DFT results

Calculations on trigonal Pt1 S3 Se3 Zr2 [No. 156] with DFT-PBEsol (remark: doubtful: the gap is so narrow that the bands may be inverted) yield a direction-averaged hole mass m_h (harmonic mean) of 0.901 m_e.
Calculations on monoclinic Hf2 Pt1 S8 Sn1 [No. 12] with DFT-PBEsol (remark: doubtful) yield a direction-averaged hole mass m_h (harmonic mean) of 0.603 m_e.
With DFT (r2SCAN), we obtain for KNa2SbS2Se2 [Fmm2] a direction-averaged hole mass m_h (harmonic mean) of 1.220 m_e and a highest zone-center phonon frequency of the computed cell of 378.8 cm-1.
Calculations on monoclinic Cd1 Pb2 S2 Se1 [No. 15] with DFT (r2SCAN) yield a direction-averaged hole mass m_h (harmonic mean) of 0.257 m_e and a highest zone-center phonon frequency of the computed cell of 233.4 cm-1.
Calculations on rhombohedral Bi1 I6 In1 Rb2 [No. 146] with DFT-PBEsol yield a direction-averaged hole mass m_h (harmonic mean) of 0.110 m_e, a Voigt–Reuss–Hill shear modulus of 4.32 GPa, a VRH Young's modulus of 11.69 GPa, an elastic stiffness coefficient c11 of 20.81 GPa and an elastic stiffness coefficient c12 of 12.35 GPa.
With GLLB-SC, we obtain for trigonal Cd3 Se2 Te2 Zn1 [No. 156] a direction-averaged hole mass m_h (harmonic mean) of 0.261 m_e.
Calculations on rhombohedral In1 O2 Rb1 [No. 166] with BEEF-vdW (remark: doubtful) yield a direction-averaged hole mass m_h (harmonic mean) of 1.606 m_e.
With DFT (r2SCAN), we obtain for rhombohedral Al1 Bi1 Cd2 O6 [No. 146] a direction-averaged hole mass m_h (harmonic mean) of 2.053 m_e.